Calculated properties

Formula & Method & Remark & Barrier to splitting gaseous CH4 in r2SCAN [eV] & Barrier to splitting adsorbed CH4 in r2SCAN [eV] & Transition-state energy for splitting CH4 in r2SCAN [eV] \\
\hline
B20 RhSi(100) surface & r2SCAN meta-GGA & on (100), next to Rh & 0.98 & 1.11 & 0.98 \\